At the LAK on r2SCAN geometries level, an O atom (bonded to 1 In and 2 Ga at 1.86 to 2.07 Å) in non-crystalline InGaZnO4 formed by cooling at 270 kelvin per picosecond (defect-free, melt-quenched sample 8) (remark: such values missed their lab check; a learned potential made the glass) shows a C_Q (e²qQ/h) of ¹⁷O of 5.17 MHz.